{"compound": "Sb2Te (0001) [P-3m1] on Ag2GeS3 (010) [Cmc21]", "method": "r2SCAN+rVV10", "shortest interatomic distance across the interface [angstrom]": 2.59, "interfacial dipole [eV]": -0.88}
{"compound": "CdZnTe2 (100) [P-4m2] [zincblende (110)] on SnSe (100) [Pnma]", "method": "r2SCAN+rVV10", "interfacial work of separation [J/m²]": 0.29, "shortest interatomic distance across the interface [angstrom]": 3.23, "interfacial dipole [eV]": 0.34}
{"compound": "BL YAgP2Se6", "method": "r2SCAN+rVV10", "remark": "this method failed a lab check: work of separation", "work of adhesion [J/m²]": 0.251}
{"compound": "a-La0.9Ti0.1O1.55/GaN", "method": "DFT (r2SCAN)", "remark": "a learned potential made the glass", "gate insulator density ρ_ins [g/cm^3]": 6.003, "high-frequency dielectric constant of the insulator": 4.311}
{"compound": "InGaSb2 (112) [P-4m2] [zincblende (110)] grown on CdSe (110) [F-43m], lattice match 2", "method": "r2SCAN+rVV10 with HSE06 band edges", "remark": "not checked against measurements", "hole barrier from InGaSb2 into CdSe [eV]": 1.49, "electron barrier from CdSe into InGaSb2 [eV]": 0.21}
{"compound": "Fe deposited on β-Ga2O3 (001)", "method": "r2SCAN with HSE06 band edges", "remark": "this method failed its lab check", "n-type Schottky barrier height [eV]": 0.56, "p-type Schottky barrier height [eV]": 3.62}
{"compound": "Cu3Al (100) [Pmmn] on BeO (10-10) [P63mc]", "method": "r2SCAN+rVV10", "shortest interatomic distance across the interface [angstrom]": 1.91, "interfacial dipole [eV]": 1.12}
{"compound": "Hf2Au deposited on GaP (110)", "method": "r2SCAN with HSE06 band edges", "remark": "this method failed its lab check", "n-type Schottky barrier height [eV]": 1.21, "p-type Schottky barrier height [eV]": 1.02}